| crystal | case | theory | remark | infrared intensity gained (per cell, as that of one line of the same height) [km/mol] |
|---|---|---|---|---|
| Si(100)-(2×1) with 0.5 ML NH2 and 0.5 ML H (one of each on every dimer, NH2 all on one side of the row) | gain peak (mostly the antisymmetric N-H stretch of NH2 bonded to Si) in the infrared difference spectrum (after less before, reacting groups only, field normal to the surface, 20 cm-1 line width) of the step N-H* + MoO2Cl2 → N-MoO2Cl* + HCl, cell area 1.2 nm² | r2SCAN+rVV10 | not checked against measurements; this method's intensities are noisy on Si and Ge, and weak ones by twofold or more; the product may have lower forms | 2.3 |
| low-cristobalite SiO2(101) (single-silanol coverage: 4.9 nm⁻²) | gain peak (mostly the antisymmetric C-H stretch of CH3 bonded to N) in the infrared difference spectrum (after less before, reacting groups only, field normal to the surface, 20 cm-1 line width) of the step O-H* + Hf(NEtMe)4 → O-Hf(NEtMe)3* + HNEtMe, cell area 1.6 nm² | r2SCAN+rVV10 | not checked against measurements; the product may have lower forms | 37 |
| β-Si3N4(0001) functionalized with NH2 at 6.0/nm² and NH at 6.0/nm² | gain peak (mostly the symmetric N-H stretch of weakly hydrogen-bonded NH2 bonded to Si; the higher in wavenumber of 2 such) in the infrared difference spectrum (after less before, reacting groups only, field normal to the surface, 20 cm-1 line width) of the step N-H* + MoCl5 → N-MoCl4* + HCl, cell area 1.5 nm² | r2SCAN+rVV10 | not checked against measurements; the product may have lower forms | 22 |